Computed values

Within PET-MAD-S 1.6 (machine-learned potential), Si substituting for Ga in Hf3Co3Ga (space group Cmcm) (1 in 6) is found to have a substitution energy E_sub of -0.69 eV.